compound, symmetry, case, method, result
Cd3S2Te, Cm, +3% biaxial strain in the (001) plane, DFT (r2SCAN), atomic volume 29.4 Å³/atom
WRu2Zn, Fm-3m, -, AM05, calculated band gap 0.00 eV